Calculated properties

B1 zinc polonide | PBEsol+SOC | formation energy 0.03 eV per atom
SrHg4Ge3 in P4/mmm | HSE06 | formation energy -0.09 eV per atom